Computed values

compound  symmetry  system  theory  result
ScAl7N8  Cm  Sb(Al), alloy with ordered site occupancy, 2a crystallographic site with 4 adjacent nitrogen atoms, 1.91 Å away on average  DD-RSH-CAM  distance from the Sb atom to its nearest neighbour, N (charge -2) 2.17 Å; displacement of the Sb atom from the lattice site (charge -2) 0.41 Å; distance from the Sb atom to its nearest neighbour, N (charge -4) 2.22 Å; displacement of the Sb atom from the lattice site (charge -4) 0.48 Å
GaAl7N8  Cm  Sb on Al's site, an ordered alloy, on the 4b site with 4 N neighbours at a mean 1.89 Å  HSE06  distance from the Sb atom to its nearest neighbour, N (charge -2) 2.15 Å; displacement of the Sb atom from the lattice site (charge -2) 0.41 Å